When CuAu-ordered In0.5Ga0.5Sb is calculated with r²SCAN+D4, the excess enthalpy over a mechanical mixture of F-43m InSb and F-43m GaSb is 19.65 meV/atom.